Calculated properties

Formula & Space group & Functional & Result \\
\hline
Ca2Pd9Ga3 & C2/c & r²SCAN & field gradient Vzz (Ca) -1.06 ×10²¹ V/m²; field gradient's asymmetry (Ca) 0.49; quadrupole coupling size (Ca) 1.04 MHz; highest NQR line (Ca) 0.218 MHz \\
InGeO3 & P-31m, no. 162 & r²SCAN & field gradient Vzz (In) 2.28 ×10²¹ V/m²; field gradient's asymmetry (In) 0.00; quadrupole coupling size (In) 42.6 MHz; highest NQR line (In) 7.10 MHz; field gradient Vzz (Ge) -6.13 ×10²¹ V/m²; field gradient's asymmetry (Ge) 0.00 \\